* gaseous AuCl(CO)⁻, doublet, anion of: carbonylchlorogold: ωB97X-D3(BJ) ZPE 0.192 eV